According to r²SCAN+rVV10, Bi₂PdF₈ (C2/m) has a valence-band separation E_v1 − E_v2 within the VBM spin channel of 0.07 eV.
At the r²SCAN+U+rVV10 level, Tl₂AgVBr₆ (P-1) shows a valence-band separation E_v1 − E_v2 within the VBM spin channel of 0.00 eV.
At the r²SCAN+U level, Li₂MnSiO₄ (Pmn2₁) shows a valence-band separation E_v1 − E_v2 within the VBM spin channel of 0.00 eV.
According to DFT (r2SCAN), FeMo₂S₄ (C2/c) has a valence-band separation E_v1 − E_v2 within the VBM spin channel of 0.05 eV.
According to r²SCAN+U, Fe3OF7 (Cc) has a valence-band separation E_v1 − E_v2 within the VBM spin channel of 0.05 eV.
At the r²SCAN+rVV10 level, C₁₃H₁₆ClCuN₃O₃ (P-1) shows a valence-band separation E_v1 − E_v2 within the VBM spin channel of 0.12 eV.
At the DFT (r2SCAN) level, spinel Lu₂FeS₄ shows a valence-band separation E_v1 − E_v2 within the VBM spin channel of 0.10 eV.
At the DFT (r2SCAN) level, Li₂Pb₃PaS₆ (C2/m) shows a valence-band separation E_v1 − E_v2 within the VBM spin channel of 1.43 eV and a magnitude of the VBM offset between spin channels of 1.34 eV.